DFT results

| Crystal | System | Functional | Remark | Result |
|---|---|---|---|---|
| bare Cu(111) surface | ordered monolayer of the carboxylic acid C12H22O2 (R-COOH → RCOO* + ½ H2, R = undec-10-enyl), molecules packed at 5.21 per nm², 2 to a cell | r2SCAN+rVV10 on rev-vdW-DF2 geometries | this kind of calculation missed its lab check; such changes were mostly too negative | change in work function on coating -0.71 eV |
| bare anatase TiO₂(101) slab | ordered monolayer of the carboxylic acid C7H6O2 (R-COOH → RCOO* + H*, R = phenyl, H* on a surface anion), molecules packed at 2.58 per nm², 1 to a cell | BEEF-vdW on rev-vdW-DF2 geometries | this kind of calculation missed its lab check; such changes were mostly too negative | change in work function on coating (the step in the vacuum level, with no band bending) -1.40 eV |
| clean (0001) facet of α-phase Al₂O₃ | ordered monolayer of the amine C10H6F17N (R-NH2 → RNH2*, R = 1H,1H,2H,2H-perfluorodecyl), molecules packed at 2.56 per nm², 1 to a cell | BEEF-vdW on rev-vdW-DF2 geometries | this kind of calculation missed its lab check; such changes were mostly too negative | change in work function on coating (the step in the vacuum level, with no band bending) -2.03 eV |
| pristine m-HfO₂(-111) | ordered monolayer of the phosphonic acid C4H11O3P (R-PO(OH)2 → RPO3H* + H*, R = butyl, H* on a surface anion), molecules packed at 2.29 per nm², 1 to a cell | BEEF-vdW on rev-vdW-DF2 geometries | this kind of calculation missed its lab check; such changes were mostly too negative; protons moved, so the layer isn't quite the equation's product | change in work function on coating (the step in the vacuum level, with no band bending) -1.24 eV |